Sn3Cu2Ag in R-3c by HSEsol -> average DOS within approximately ±0.4 eV of the Fermi level 0.287 states/eV per atom, energy of mixing ΔE$_{mix}$ (reference states: SnCu and SnAg, both in space group P63/mmc) 22.30 meV/atom